DFT results

With r2SCAN+U, we obtain for Li2VO9S2 in I4cm a mass-specific isochoric heat capacity at 298 K of 0.822 J/g·K.
With DFT (r2SCAN), we obtain for Ga3O7P in R3m a mass-specific isochoric heat capacity at 298 K of 0.531 J/g·K.
With DFT (r2SCAN), we obtain for the barium copper titanium sulfide BaCuTiS3 in Cmcm a mass-specific isochoric heat capacity at 298 K of 0.401 J/g·K.
With DFT (r2SCAN), we obtain for Zn2NI in Pnma a mass-specific isochoric heat capacity at 298 K of 0.313 J/g·K.
With DFT (r2SCAN), we obtain for inverse spinel MgGa2O4 in Imma a mass-specific isochoric heat capacity at 298 K of 0.557 J/g·K.
Calculations on the sodium cobalt ruthenium chloride NaCoRuCl6 in C2 with r2SCAN+U yield a mass-specific isochoric heat capacity at 298 K of 0.528 J/g·K.
Calculations on ordered Ba0.5Sr1.5Sn in Pmc21 with DFT (r2SCAN) yield a mass-specific isochoric heat capacity at 298 K of 0.231 J/g·K.
Calculations on ZrRhBi in F-43m with DFT (r2SCAN) yield a mass-specific isochoric heat capacity at 298 K of 0.177 J/g·K.
Calculations on the magnesium tin oxide MgSn2O5 in Cmcm with DFT (r2SCAN) yield a mass-specific isochoric heat capacity at 298 K of 0.437 J/g·K.
With r2SCAN+U, we obtain for NiP2O6 in C2/c a mass-specific isochoric heat capacity at 298 K of 0.652 J/g·K.
Calculations on Re2O13S2 in Pba2 with r2SCAN+rVV10 yield a mass-specific isochoric heat capacity at 298 K of 0.427 J/g·K.
Calculations on the potassium cadmium telluride K6CdTe4 in P63mc with r2SCAN+rVV10 yield a mass-specific isochoric heat capacity at 298 K of 0.314 J/g·K.